DFT results

crystal, space group, theory, remark, enthalpy of formation [eV atom⁻¹]
Ti2IrGe2, P4/mnc, r²SCAN+SOC, doubtful: it includes the strain energy of another functional's geometry, -0.67